DFT results

| crystal | case | functional | remark | nuclear quadrupole coupling constant C_Q of ⁶⁷Zn [MHz] |
|---|---|---|---|---|
| amorphous Ga-Zn oxide (Ga:Zn = 1:5) | Zn atom (bonded to 4 O; 2.47 Å from the defect) at interstitial H (charge +1; as a hydroxyl; nearest metals Zn at 2.4 Å, Zn at 2.5 Å, Zn at 2.5 Å, Zn at 2.6 Å and Zn at 2.8 Å) | LAK on r²SCAN geometries | such values missed their lab check; a learned potential made the glass; includes a lasting rearrangement of the glass | 18.1 |
| amorphous phase of InGaZnO₄ (3 K/ps quench) | Zn atom (bonded to 4 O at 1.90 to 2.11 Å), pristine structure from quench run 6 | LAK on r²SCAN geometries | such values missed their lab check; a learned potential made the glass | 25.6 |
| amorphous oxide with a metal composition of In:Ga:Zn = 1:3:6 | Zn atom (bonded to 4 O; 3.77 Å from the defect) at an O vacancy holding one H (charge +1; as H on metal; the missing O was bonded to 1 Ga and 2 Zn; nearest metals Zn at 1.8 Å, Ga at 1.8 Å, Ga at 2.8 Å, Zn at 2.9 Å and Zn at 3.4 Å) | LAK on r²SCAN geometries | such values missed their lab check; a learned potential made the glass | -18.9 |
| amorphous In-Zn mixed oxide with a molar In-to-Zn ratio of 2:1 | Zn atom (bonded to 4 O at 1.93 to 2.04 Å), pristine structure from quench run 8 | LAK on r²SCAN geometries | such values missed their lab check; a learned potential made the glass | 33.3 |